DFT results

[r2SCAN+rVV10] (100) As₄Se₄ surface (space group P2₁/c): surface energy per unit area = 0.2 J/m^2
[r2SCAN] Nb6FeRh (space group Pm-3), (201) surface: surface energy per unit area = 2.6 J/m^2